Q: What does RS-DDH give for Li6AsP (space group P-6m2) (1 + 1 superlattice)?
A: The calculated band gap is 1.30 eV.

Task: estimate the HSE06 hybrid DFT result for AgScMnCl6 (space group P312).
Answer: formation energy -1.71 eV/atom

Q: What does DFT (PBEsol) give for AuInBi (space group P63mc, no. 186)?
A: The density of states within about 0.2 eV of the Fermi level is 0.482 states/eV per atom.

Task: estimate the PET-OMat-S (machine-learned potential) result for SrAl2C2 (space group P-3m1, no. 164) (-0.5% (0001) biaxial strain).
Answer: energy relative to the unstrained cell 0.660 meV/atom and mean in-plane stress, positive in tension -1.491 GPa

Q: What does LAK give for InGaBAlAs4 (space group Pm) (on the lattice of InGaBAlP4)?
A: The calculated smallest direct gap is 0.574 eV.

Task: estimate the vdW-DF3-opt1 result for AuAlSiSe4 (space group I-4, no. 82) (remark: without LO-TO splitting).
Answer: highest zone-center phonon frequency 412 cm-1

Q: What does HSE06 hybrid DFT give for GeSi5 (space group Imm2, no. 44) (under an applied pressure of 2 GPa)?
A: The calculated band gap is 1.09 eV.

Task: estimate the DFT (PBEsol) result for Au2Ag3 (space group C2/m).
Answer: calculated band gap 0.00 eV

Q: What does DFT (PBEsol) give for Zr2PdN (space group R3m, no. 160)?
A: The lowest optical phonon at the zone centre (negative if imaginary) is 86.57 cm⁻¹, the resistivity from phonons at 300 K (in the basal plane) is 34.51 μΩ cm, the resistivity from phonons at 300 K (along c) is 175.6 μΩ cm, the electron-phonon coupling constant λ is 0.433 and the electrons' mean free path at 300 K is 3.686 nm.

Q: What does r2SCAN+SOC give for LaLu3O6 (space group Pmn21, no. 31) (+1% (100) biaxial strain)?
A: The calculated smallest direct gap is 2.914 eV.

Q: What does SevenNet-0 (machine-learned potential) give for RbCdYF6 (space group P312)?
A: The elastic constant C44 is 9.67 GPa, the Poisson's ratio (Hill average) is 0.307, the longitudinal speed of sound in a polycrystal is 3.230 km/s, the transverse speed of sound in a polycrystal is 1.706 km/s and the elastic Debye temperature is 204.9 K.

Q: What does DFT (PBEsol) give for BaAu2Si (space group Pmmn)?
A: The formation energy is -0.48 eV/atom.